First-principles data

Ca2Ge4O9 (space group P-1), element: Ge
functional: r2SCAN meta-GGA
avg. screening shift (Ge 3d5/2): 1.41 eV